[ωB97X-D3(BJ)] the product complex of the gas-phase ligand exchange WBr5 + Al(CH3)2Cl → WBr4Cl + Al(CH3)2Br, doublet: d(Al–Br) for the bond formed by the reaction = 2.45 angstrom, Mayer bond order of the new Al–Br bond made by the reaction = 0.58
[ωB97X-D3(BJ)] homogeneous gas reaction in which Al(CH3)2Cl and BBr3 swap ligands to yield Al(CH3)BrCl and BBr2CH3: new Al–Br bond length in the first product = 2.24 angstrom, MBO of the newly formed Al–Br bond in product 1 = 1.20, first product's Hirshfeld charge on aluminum = 0.53 e, B-C bond length in the second product (bond formed by the reaction) = 1.55 angstrom, MBO of the newly formed B–C bond in product 2 = 1.23, charge on the boron centre in the second product by Hirshfeld partitioning = 0.14 e